First-principles data

Crystal	Symmetry	Functional	Remark	Formation energy [eV per atom]
WV2C3	Amm2	r²SCAN+rVV10	doubtful: it includes the strain energy of another functional's geometry	-0.18
Hf-Sn compound Hf2Sn	I4/mcm	MACE-MPA-0 (machine-learned potential)	-	-0.24
tricesium hexafluoroscandate	I4/m	DFT (PBEsol)	-	-3.31
vanadium zirconium titanium nitride (VZr3Ti2N6)	P-3m1	PET-OMat-S (machine-learned potential)	-	-1.62
Zr-Ta-Ru-Sn compound Zr2TaRu6Sn3	Cmmm	PET-OMAD-S (machine-learned potential)	-	-0.40
Y-Pt-Ni compound Y2PtNi	P4/mmm	rev-vdW-DF2	-	-0.82
palladium(IV) fluoride	I41md	PET-MAD-S 1.6 (machine-learned potential)	-	-1.35
tantalum vanadium nitride (Ta2VN3)	Amm2	LAK	doubtful: it includes the strain energy of another functional's geometry	-1.20
Hf-Zr-Ga compound HfZr3Ga2	Fmm2	MACE-MPA-0 (machine-learned potential)	-	-0.46
Ga5C3N	P63mc	DFT (PBEsol)	-	0.29
In4As2PSb	I-4	DFT (PBEsol)	-	-0.15
CsKRb2Mg4As4	I4mm	vdW-DF2	-	-0.75